## Ga9Pb2Bi9 in R3m
r2SCAN meta-GGA results
density: 7.35 g/cc
decomposition energy (negative if stable): 33 meV per atom
cohesive energy: 2.58 eV per atom
density of states at the Fermi level: 0.10 per eV per atom

## calcite-type magnesium carbonate
r2SCAN meta-GGA results
density: 3.02 g/cc
decomposition energy (negative if stable): -150 meV per atom
cohesive energy: 5.78 eV per atom
expt.: density = 2960 kg/m³ (298 K), cohesive energy = 2707.7 kJ/mol, or 5.6127 eV per atom (enthalpy of atomisation at 298 K)

## barium aluminum sulfide (BaAl2S4) in P3121
r2SCAN meta-GGA results
density: 2.95 g/cc
decomposition energy (negative if stable): 159 meV per atom
cohesive energy: 4.58 eV per atom

## Ca3EuN2H2 in R3m
r2SCAN meta-GGA results
density: 3.83 g/cc
decomposition energy (negative if stable): 8 meV per atom
cohesive energy: 3.77 eV per atom

## NaRhCd3 in P-3m1
r2SCAN+rVV10 results
density: 7.04 g/cc
decomposition energy (negative if stable): 97 meV per atom
cohesive energy: 2.25 eV per atom
density of states at the Fermi level: 0.43 per eV per atom

## Si2H3ClF4 in R3m
optB86b-vdW results
density: 1.50 g/cc
decomposition energy (negative if stable): 39 meV per atom

## MnNiSn4 in I4/mcm
r2SCAN+rVV10 results
density: 8.06 g/cc
decomposition energy (negative if stable): 92 meV per atom
cohesive energy: 3.72 eV per atom
density of states at the Fermi level: 0.37 per eV per atom

## Ni3Te in I4/mmm
r2SCAN+rVV10 results
density: 8.03 g/cc
cohesive energy: 4.35 eV per atom
density of states at the Fermi level: 1.161 per eV per atom